Computed values

La2CuZnO6 in R-3 was studied in r2SCAN meta-GGA, where its electrons per atom (filled shells, La 5d) equals 1.1, its band centre from the Fermi level (filled shells, La 5d) equals -3.12 eV, its electrons per atom (filled shells, La 4f) equals 0.2, its band centre from the Fermi level (filled shells, La 4f) equals -2.30 eV, its electrons per atom (filled shells, Cu 3d) equals 8.9 and its band centre from the Fermi level (filled shells, Cu 3d) equals -4.19 eV.
Within r2SCAN meta-GGA, CoMg2Zn in Imm2 is found to have an electrons per atom (filled shells, Co 3d) of 8.0, a band centre from the Fermi level (filled shells, Co 3d) of -2.20 eV, an electrons per atom (filled shells, Zn 3d) of 10 and a band centre from the Fermi level (filled shells, Zn 3d) of -7.53 eV.
Within r2SCAN+rVV10, Bi4SbSr2 in Fmmm is found to have an electrons per atom (filled shells, Sb 5p) of 3.6 and a band centre from the Fermi level (filled shells, Sb 5p) of -2.65 eV.
Within r2SCAN+rVV10, BiTiS2 in P3m1 is found to have an electrons per atom (filled shells, Bi 6s) of 1.9, a band centre from the Fermi level (filled shells, Bi 6s) of -11.00 eV, an electrons per atom (filled shells, Bi 6p) of 2.8, an electrons per atom (filled shells, Ti 3d) of 2.8, a band centre from the Fermi level (filled shells, Ti 3d) of -3.21 eV and an electrons per atom (filled shells, S 3p) of 4.6.
HO6Ti2V in P21/c was studied in r2SCAN+U, where its electrons per atom (filled shells, Ti 3d) equals 1.9, its band centre from the valence band top (filled shells, Ti 3d) equals -4.90 eV, its electrons per atom (filled shells, V 3d) equals 3.1, its band centre from the valence band top (filled shells, V 3d) equals -2.20 eV, its electrons per atom (filled shells, O 2p) equals 4.9 and its band centre from the valence band top (filled shells, O 2p) equals -4.24 eV.
Within r2SCAN+rVV10, K3LaTh2Te6 in C2/m is found to have an electrons per atom (filled shells, Th 5f) of 0.5, a band centre from the Fermi level (filled shells, Th 5f) of -2.75 eV, an electrons per atom (filled shells, Te 5s) of 1.7, a band centre from the Fermi level (filled shells, Te 5s) of -11.84 eV, an electrons per atom (filled shells, Te 5p) of 4.6 and a band centre from the Fermi level (filled shells, Te 5p) of -3.47 eV.
CaPdSb2 in Cmcm was studied in r2SCAN+rVV10, where its electrons per atom (filled shells, Pd 4d) equals 9.4, its band centre from the Fermi level (filled shells, Pd 4d) equals -3.57 eV, its electrons per atom (filled shells, Sb 5s) equals 1.7, its band centre from the Fermi level (filled shells, Sb 5s) equals -9.64 eV, its electrons per atom (filled shells, Sb 5p) equals 3.8 and its band centre from the Fermi level (filled shells, Sb 5p) equals -3.35 eV.
Bi5Pt2Sr4 in P2/m was studied in r2SCAN+rVV10, where its electrons per atom (filled shells, Pt 5d) equals 9.3, its band centre from the Fermi level (filled shells, Pt 5d) equals -2.85 eV, its electrons per atom (filled shells, Bi 6s) equals 1.8, its band centre from the Fermi level (filled shells, Bi 6s) equals -10.87 eV, its electrons per atom (filled shells, Bi 6p) equals 3.9 and its band centre from the Fermi level (filled shells, Bi 6p) equals -2.37 eV.
Within r2SCAN+rVV10, BiPt2SnSr in P21/m is found to have an electrons per atom (filled shells, Bi 6s) of 1.8, a band centre from the Fermi level (filled shells, Bi 6s) of -11.24 eV, an electrons per atom (filled shells, Bi 6p) of 3.4 and a band centre from the Fermi level (filled shells, Bi 6p) of -3.50 eV.
CuMnSi2Zr in I-4m2 was studied in r2SCAN meta-GGA, where its electrons per atom (filled shells, Si 3p) equals 3.2 and its band centre from the Fermi level (filled shells, Si 3p) equals -4.06 eV.
Within r2SCAN meta-GGA, Li2O6PbU in R3 is found to have an electrons per atom (filled shells, U 5f) of 2.4, a band centre from the valence band top (filled shells, U 5f) of -1.82 eV, an electrons per atom (filled shells, O 2p) of 4.8 and a band centre from the valence band top (filled shells, O 2p) of -1.97 eV.
CaLi3Zn8 in P3m1 was studied in r2SCAN meta-GGA, where its electrons per atom (filled shells, Zn 3d) equals 10 and its band centre from the Fermi level (filled shells, Zn 3d) equals -7.62 eV.
Within r2SCAN meta-GGA, IrRh3 in Cmmm is found to have an electrons per atom (filled shells, Rh 4d) of 8.1, a band centre from the Fermi level (filled shells, Rh 4d) of -3.24 eV, an electrons per atom (filled shells, Ir 5d) of 7.8 and a band centre from the Fermi level (filled shells, Ir 5d) of -3.65 eV.
Within r2SCAN meta-GGA, NbRhZn2 in F-43m is found to have an electrons per atom (filled shells, Nb 4d) of 4.8, a band centre from the Fermi level (filled shells, Nb 4d) of -2.29 eV, an electrons per atom (filled shells, Rh 4d) of 8.4, a band centre from the Fermi level (filled shells, Rh 4d) of -2.82 eV, an electrons per atom (filled shells, Zn 3d) of 9.9 and a band centre from the Fermi level (filled shells, Zn 3d) of -7.35 eV.
Within r2SCAN meta-GGA, Ag8Al3La3 in C2/m is found to have an electrons per atom (filled shells, La 5d) of 2.3, a band centre from the Fermi level (filled shells, La 5d) of -2.22 eV, an electrons per atom (filled shells, La 4f) of 0.2, a band centre from the Fermi level (filled shells, La 4f) of -1.92 eV, an electrons per atom (filled shells, Ag 4d) of 9.8 and a band centre from the Fermi level (filled shells, Ag 4d) of -5.15 eV.
Within r2SCAN+U, Li2CoF4 in C2/m is found to have an electrons per atom (filled shells, Co 3d) of 7.2, a band centre from the valence band top (filled shells, Co 3d) of -2.23 eV, an electrons per atom (filled shells, F 2p) of 5.8 and a band centre from the valence band top (filled shells, F 2p) of -3.95 eV.